Crystal, Case, Functional, Remark, Thermodynamic threshold (T = 0 K) [eV]
gas-phase dissociative electron attachment e⁻ + GeMe3(CH2tBu) → GeMe2(CH2tBu)⁻ + CH3, -, PBE0-D3(BJ)//ωB97X-D3(BJ), not checked against measurements, 2.07
the gas-phase ion-pair formation e⁻ + IrH → Ir⁺ + H⁻ + e⁻, -, B2GP-PLYP-D3(BJ)//ωB97X-D3(BJ), "not checked against measurements; includes a large, rough spin-orbit shift; a ground state's spin is unsure", 11.25
gas-phase ion-pair formation e⁻ + Ir(EtCp)(CO) → Ir(EtCp)⁻ + CO⁺ + e⁻, -, B2GP-PLYP-D3(BJ)//ωB97X-D3(BJ), not checked against measurements; a ground state's spin is unsure, 16.04
gas-phase dissociative electron attachment e⁻ + SnMe2Br → SnMeBr + CH3⁻, -, B2GP-PLYP-D3(BJ)//ωB97X-D3(BJ), not checked against measurements, 1.33
the gas-phase dissociative electron attachment e⁻ + HfCl4(SMe2) → HfCl3(SMe2)⁻ + Cl, -, ωB97M-V//ωB97X-D3(BJ), not checked against measurements; a ground state's spin is unsure, 4.41
gas-phase ion-pair formation e⁻ + AsH2(OSiMe3) → AsH2⁻ + OSiMe3⁺ (rearranged) + e⁻, -, CCSD(T)//ωB97X-D3(BJ), not checked against measurements, 8.29
the gas-phase dissociative ionization e⁻ + SeS2 → SeS + S⁺ + 2 e⁻, -, CCSD(T)//ωB97X-D3(BJ), not checked against measurements, 12.57
gas-phase dissociative ionization e⁻ + Y(MeCp)2 → Y(MeCp) + MeCp⁺ + 2 e⁻, -, ωB97M-V//ωB97X-D3(BJ), not checked against measurements; a ground state's spin is unsure, 12.03
gas-phase negative ion formation via e⁻ + NbCl₄(NCO) → NbCl₃(NCO)⁻ + Cl, -, PBE0-D3(BJ)//ωB97X-D3(BJ), not checked against measurements, 0.44
reaction GaH₂F(g) + e⁻ → GaH₂(g) + F⁻(g), -, ωB97M-V//ωB97X-D3(BJ), not checked against measurements, 2.31
"dissociative electron ionisation of an isolated AlF₂Br molecule giving neutral AlF₂, Br⁺ and 2 outgoing electrons", -, CCSD(T)//ωB97X-D3(BJ), not checked against measurements, 15.95
gas-phase dissociative ionization e⁻ + Cu(OEt) → Cu + OEt⁺ (rearranged) + 2 e⁻, -, B2GP-PLYP-D3(BJ)//ωB97X-D3(BJ), not checked against measurements, 8.82
gas-phase dissociative electron attachment e⁻ + C5Me5H → C9H13⁻ (SMILES CC1=C(C)C(C)=C(C)[CH]1) + CH3, parent molecule: pentamethylcyclopentadiene, B2GP-PLYP-D3(BJ)//ωB97X-D3(BJ), not checked against measurements, 1.48
reaction VO₂Cl(g) + e⁻ → VO₂(g) + Cl⁻(g), -, PBE0-D3(BJ)//ωB97X-D3(BJ), not checked against measurements, 0.65
gas-phase dissociative ionization e⁻ + AlMe(NMe2) → Al(NMe2) + CH3⁺ + 2 e⁻, -, CCSD(T)//ωB97X-D3(BJ), not checked against measurements, 11.44
gas-phase dissociative electron attachment e⁻ + MeCpH → C6H7 (SMILES [CH2]C1=CC=CC1) + H⁻, parent molecule: 1-methylcyclopentadiene, ωB97M-V//ωB97X-D3(BJ), not checked against measurements, 2.71